Simulation summary

Ta impurity at the Σ9 (114)[1-10] symmetric tilt grain boundary in body-centered cubic Mo, 1 solute atom per 0.84 nm² by PBEsol (remark: the same calculation in r2SCAN missed its lab check) => solute binding energy at the most stable site relative to a substitutional site in bulk Mo, negative if bound -0.41 eV